compound, space group, case, theory, remark, reduction of the lattice thermal conductivity at 300 K [%], added thermal resistivity at 300 K [m K/kW]
3C-silicon carbide, F-43m, "Li_{Si} center, charge -1, 2 unpaired electrons, no free-carrier scattering, 1e20 defects/cm³", r2SCAN + T-matrix and Boltzmann transport, "this method missed its lab check on dopants that give free carriers; the defect's scattering is probably a little low; leaves out scattering by the defect's spin or reorientation; may not be converged in the phonon mesh; rough, as its electronic state depends on the k-points", 52, 2.1